Calculated properties

Q: What does RPBE//rev-vdW-DF2 give for the reaction Mo(C6H6)2* → Mo(cyclo[CCHCHCHCHCH])(C6H6)* + H* on Mo(321) precovered with 10.8 NH per nm² (1.67 nm² cell) (remark: an adsorbed state may be short-lived; it may split as it lands; the reactant is unbound in this method, so this means little)?
A: The forward activation barrier from the adsorbed reactant is 1.08 eV.

Q: What does optB88-vdW//rev-vdW-DF2 give for H elimination from adsorbed SiH2I2 to adsorbed SiHI2 on Si-terminated PtSi(011) (lattice axes b < a < c) carrying 10.1 F/nm² (1.58 nm² cell) (remark: the same calculation in rev-vdW-DF2 missed its lab check on clean surfaces' barriers; the surface itself rearranges; the layer rearranges into a lower form than its reference; an adsorbed state may be short-lived; it may split as it lands; the layer has a lower arrangement that the search missed; counts from the reactant's rearranged layer; the top may be too high, as its layer is in a higher form than the reactant's; may include a further rebuilding of the surface)?
A: The forward activation barrier from the adsorbed reactant is 0.33 eV.

Q: What does rev-vdW-DF2 give for the loss of one F atom from adsorbed PF2 to the Al/Ru-terminated RuAl(110) surface, leaving PF* and F* (remark: this method missed its lab check)?
A: The forward activation barrier from the adsorbed reactant is 0.25 eV.

Task: estimate the optB88-vdW//rev-vdW-DF2 result for the elementary step Hf(CH3O)(CH3)* → Hf(CH3)* + CH3O* on HfN(100) with mixed Hf/N termination (remark: the same calculation in rev-vdW-DF2 missed its lab check).
Answer: forward activation barrier from the adsorbed reactant 1.64 eV

Task: estimate the rev-vdW-DF2 result for the AlH(CH3)2I* → Al(CH3)2I* + H* step on the (001) face of Al/Cu-terminated η2-CuAl, indexed with b < c < a (remark: this method missed its lab check; the barrier may be too low, as DFT didn't follow the whole path).
Answer: forward activation barrier from the adsorbed reactant 0.80 eV

Q: What does r²SCAN+rVV10//rev-vdW-DF2 give for HI(ads) → H(ads) + I(ads) over Ru(0001) at 2.9 nm⁻² PF3 precoverage (1.02 nm² cell) (remark: the same calculation in rev-vdW-DF2 missed its lab check on clean surfaces' barriers; the saddle is mainly another motion than the bond's breaking)?
A: The forward activation barrier from the adsorbed reactant is 0.03 eV and the activation energy of the reverse reaction from the separately adsorbed products is 2.32 eV.

Task: estimate the r²SCAN+rVV10//rev-vdW-DF2 result for the elementary step CH3O* → HCHO* + H* on D0₂₃-type ZrAl3(110) with Al termination (remark: the same calculation in rev-vdW-DF2 missed its lab check).
Answer: forward activation barrier from the adsorbed reactant 2.09 eV

Q: What does RPBE//rev-vdW-DF2 give for the reaction Rh(C2H4)2(acac)* → Rh(C2H4)(acac)* + C2H4* on Rh(211) precovered with 11.2 B per nm² (1.78 nm² cell, acac: acetylacetonate) (remark: DFT didn't follow the whole path; the top lies below the separated reactants or products)?
A: The forward activation barrier from the adsorbed reactant is -0.36 eV and the TS energy vs. gas-phase reactant is -0.26 eV.

Q: What does r²SCAN+rVV10//rev-vdW-DF2 give for the reaction Al(C2H5)2Cl* → Al(C2H5)2* + Cl* on Al-terminated Ni2Al3(10-11) (remark: the same calculation in rev-vdW-DF2 missed its lab check)?
A: The forward activation barrier from the adsorbed reactant is 0.18 eV and the TS energy vs. gas-phase reactant is -1.73 eV.

Q: What does r²SCAN+rVV10//rev-vdW-DF2 give for the reaction AlH3(N(CH3)3)* → AlH3* + N(CH3)3* on Al/Ir-terminated IrAl(110) precovered with 2.9 PF3 per nm² (1.02 nm² cell) (remark: the same calculation in rev-vdW-DF2 missed its lab check on clean surfaces' barriers; a bond is so stretched that an adsorbate may be little more than its pieces; it may split as it lands; only an estimate, as no saddle converged)?
A: The forward activation barrier from the adsorbed reactant is 0.93 eV.

Q: What does RPBE//rev-vdW-DF2 give for the reaction Co(acac)3* → Co(CH3C(O)CHC(CH2)O)(acac)2* + H* on Co/Si-terminated CoSi(100) precovered with 14.1 Si per nm² (1.56 nm² cell, acac: acetylacetonate) (remark: the surface itself rearranges; the reactant is unbound in this method, so this means little)?
A: The forward activation barrier from the adsorbed reactant is 0.73 eV.

Q: What does r²SCAN+rVV10//rev-vdW-DF2 give for the reaction SiICH3* → SiCH3* + I* on Si-terminated C49-TiSi2(021) (axes a < c < b) (remark: the same calculation in rev-vdW-DF2 missed its lab check; only an estimate, as no saddle converged)?
A: The forward activation barrier from the adsorbed reactant is 0.24 eV.

Q: What does rev-vdW-DF2 give for the reaction Co(acac)2* → Co(acac)* + acac* on Co/Si-terminated CoSi2(110) (acac: acetylacetonate) (remark: this method missed its lab check)?
A: The forward activation barrier from the adsorbed reactant is 0.94 eV and the TS energy vs. gas-phase reactant is -2.14 eV.

Q: What does optB88-vdW//rev-vdW-DF2 give for AlH2Cl* → AlHCl* + H* on θ-CuAl2(101) (Al/Cu-terminated) (remark: the same calculation in rev-vdW-DF2 missed its lab check)?
A: The forward activation barrier from the adsorbed reactant is 0.20 eV and the TS energy vs. gas-phase reactant is -1.28 eV.

Q: What does optB88-vdW//rev-vdW-DF2 give for the reaction Si(CH3)(N(C(CH3)(NCH3))(CH3))* → Me-amd* + SiCH3* on Co(0001) (Me-amd: N,N'-dimethylacetamidinate) (remark: the same calculation in rev-vdW-DF2 missed its lab check)?
A: The forward activation barrier from the adsorbed reactant is 0.20 eV.

Q: What does optB88-vdW//rev-vdW-DF2 give for the reaction Ir(cod)(Cp)* → Ir(cod)* + (Cp)* on Ir(111) precovered with 7.4 O per nm² (1.61 nm² cell, cod: 1,5-cyclooctadiene) (remark: the same calculation in rev-vdW-DF2 missed its lab check on clean surfaces' barriers; DFT didn't follow the whole path)?
A: The forward activation barrier from the adsorbed reactant is 1.58 eV.